With HSE06 on r2SCAN geometries, we obtain for an O atom (bonded to 1 Ga and 2 Zn; 3.78 Å from the defect) at interstitial H (charge -1; as H on metal; nearest metals Zn at 1.7 Å, Zn at 1.9 Å, Zn at 2.1 Å, Ga at 2.7 Å and Zn at 2.7 Å) in amorphous InGaZnO4 of low density (5.53 g/cm³) (remark: such values missed their lab check; a learned potential made the glass; usually not the lowest form at this charge; the sign means little, as η is near 1) an oxygen-17 quadrupolar coupling C_Q of -4.36 MHz.